Computed values

r²SCAN predicts that the fcc-Cu(111)/melt-quenched-Ti3SiN4/fcc-Cu(111) stack with a barrier of about 10 Å (lowest-E of 3 small samples, bottom → top, close-packed rows ∥, leads aligned) (remark: a learned potential made the glass) has a lower copper net Bader charge per unit area of -2.8 e/nm², a net charge per unit area of the Ti3SiN4 from Bader analysis of 2.6 e/nm² and a Bader charge per area on the upper Cu (positive = electron loss) of 0.2 e/nm².
r²SCAN+rVV10 predicts that the fcc Cu(111) / one sheet of 2H-MoS2 / fcc Cu(111) junction (listed from the bottom up, matched at 19:12:19 surface cells, strained by up to 0.1%, each crystal's close-packed rows turned from the last one's by 7° then 7°, the two leads twinned, taking the sheet's zigzag rows) (remark: an idealized interface) has a lower copper net Bader charge per unit area of 1.5 e/nm², a net Bader charge per area of the 2H-MoS2 of -3.1 e/nm² and a Bader charge per area on the upper Cu (positive = electron loss) of 1.5 e/nm².
r²SCAN predicts that the fcc Cu(111) / Ir2Si-terminated MnP-type IrSi(101) junction (from bottom to top, interface supercell of 10:2 surface cells, strain no more than 2.2%, close-packed rows 7° off those of the crystal before) (remark: an idealized interface) has a lower copper net Bader charge per unit area of 1.0 e/nm² and a Bader-partitioned net charge per unit area of the upper IrSi of -1.0 e/nm².
r²SCAN gives the fcc-Cu(111)/bcc-W(110) (2 ML)/fcc-Cu(111) junction (lowest layer named first, shared in-plane supercell holding 9:7:9 surface cells, peak strain 1.7%, angle between close-packed rows across the lower interface 7°, across the upper 7°, metal on both sides oriented alike) (remark: an idealized interface) a lower copper net Bader charge per unit area of -2.1 e/nm², a net charge per unit area of the W from Bader analysis of 4.1 e/nm² and a Bader charge per area on the upper Cu (positive = electron loss) of -2.1 e/nm².
r²SCAN predicts that the fcc Cu(111) / C54 TiSi2(001) junction (stack given bottom-up, 13 surface cells matched to 4, strains of up to 2.4%, close-packed rows twisted 15° from one crystal to the next, shortest axis a, longest axis c) (remark: an idealized interface) has a lower copper net Bader charge per unit area of -2.0 e/nm² and a Bader-partitioned net charge per unit area of the upper TiSi2 of 2.0 e/nm².
r²SCAN predicts that the fcc Cu(111) / CsCl-type IrAl(110) junction (listed from the bottom up, matched at 12:5 surface cells, strained by up to 1.7%, each crystal's close-packed rows turned from the last one's by 5°) (remark: an idealized interface) has a lower copper net Bader charge per unit area of -1.5 e/nm² and a Bader-partitioned net charge per unit area of the upper IrAl of 1.5 e/nm².
r²SCAN predicts that the fcc Cu(111) / Al3W-terminated P6322 Al5W(10-10) junction (from bottom to top, interface supercell of 8:1 surface cells, strain no more than 1.9%, close-packed rows 8° off those of the crystal before) (remark: an idealized interface) has a lower copper net Bader charge per unit area of -9.0 e/nm² and a Bader-partitioned net charge per unit area of the upper Al5W of 9.0 e/nm².
r²SCAN gives the fcc Cu(111) / 4 atomic planes of Mo2N (fcc metal with ordered N in half of its octahedral holes)(001) / fcc Cu(111) junction (listed from the bottom up, matched at 10:3:10 surface cells, strained by up to 2%, each crystal's close-packed rows turned from the last one's by 14° then 14°, the two leads twinned) (remark: an idealized interface) a lower copper net Bader charge per unit area of -1.0 e/nm², a net charge per unit area of the Mo2N from Bader analysis of 2.0 e/nm² and a Bader charge per area on the upper Cu (positive = electron loss) of -1.0 e/nm².
r²SCAN predicts that the Cu(111) (fcc)/OsAl(110) (CsCl-type) contact (from bottom to top, interface supercell of 12:5 surface cells, strain no more than 1.7%, close-packed rows 5° off those of the crystal before) (remark: an idealized interface) has a lower copper net Bader charge per unit area of -1.6 e/nm² and a Bader-partitioned net charge per unit area of the upper OsAl of 1.6 e/nm².
r²SCAN gives the fcc Cu(111) / Ca-terminated CrB-type CaSi(010) junction (listed from the bottom up, matched at 6:2 surface cells, strained by up to 1.9%, close-packed rows parallel) (remark: an idealized interface; a lower structure may exist) a lower copper net Bader charge per unit area of -3.6 e/nm² and a Bader-partitioned net charge per unit area of the upper CaSi of 3.6 e/nm².
r²SCAN gives the fcc Cu(111) / 4 atomic planes of CsCl-type RuAl(110) / fcc Cu(111) junction (bottom electrode first and aligned with the top one, 18:8:18 matched surface cells, up to 1.6% strain, close-packed rows parallel) (remark: an idealized interface) a lower copper net Bader charge per unit area of -1.6 e/nm², a net charge per unit area of the RuAl from Bader analysis of 3.3 e/nm² and a Bader charge per area on the upper Cu (positive = electron loss) of -1.6 e/nm².
r²SCAN gives the fcc Cu(111) / about 10 Å of melt-quenched Ta / fcc Cu(111) junction (the lowest in energy of 3 small samples, listed from the bottom up, close-packed rows parallel, the two leads aligned) (remark: a learned potential made the glass; the film is partly ordered) a lower copper net Bader charge per unit area of -3.7 e/nm², a net charge per unit area of the Ta from Bader analysis of 7.4 e/nm² and a Bader charge per area on the upper Cu (positive = electron loss) of -3.7 e/nm².
r²SCAN gives the fcc Cu(111) / D513 Ni2Al3(11-20) junction (listed bottom to top, 12:2 surface-cell match, strain ≤ 2.8%, close-packed rows parallel) (remark: an idealized interface) a lower copper net Bader charge per unit area of -3.8 e/nm² and a Bader-partitioned net charge per unit area of the upper Ni2Al3 of 3.8 e/nm².
r²SCAN gives the fcc Cu(111) / δ-Ni2Si(010) junction (from bottom to top, interface supercell of 20:3 surface cells, strain no more than 2.3%, close-packed rows 1° off those of the crystal before) (remark: an idealized interface) a lower copper net Bader charge per unit area of -0.3 e/nm² and a Bader-partitioned net charge per unit area of the upper Ni2Si of 0.3 e/nm².
r²SCAN gives the fcc Cu(111) / D513 Cu2Al3(11-20) junction (from bottom to top, interface supercell of 20:3 surface cells, strain no more than 1.6%, close-packed rows 13° off those of the crystal before) (remark: an idealized interface) a lower copper net Bader charge per unit area of -4.3 e/nm² and a Bader-partitioned net charge per unit area of the upper Cu2Al3 of 4.3 e/nm².